Au2NiAg3In2 [C222] | PBEsol | average bond length from Ni to its 12 closest atoms: 2.866 Å
Ti2Ni5Pd [C222, #21] | r2SCAN | average bond length from Ni to its 12 closest atoms: 2.572 Å
Fe6Co2NiPd3 [C2/m, #12] | PBEsol | average bond length from Ni to its 12 closest atoms: 2.574 Å | average bond length from Co to its 12 closest atoms: 2.576 Å